Crystal & Symmetry & Method & Free-carrier plasma frequency [eV] & Root mean square (RMS) electron velocity on the Fermi surface [×10⁵ m/s] & Resistivity–mean free path product (ρλ) [×10⁻¹⁶ Ω m²] & Minimum plasma energy ħω_p [eV] & Maximum plasma frequency [eV] & ρλ product along the best axis [×10⁻¹⁶ Ω m²] \\
\hline
Hf2ZrAu6 & C2/m & DFT-r2SCAN & 3.24 & 3.77 & 19.1 & 2.88 & 3.77 & 13.7 \\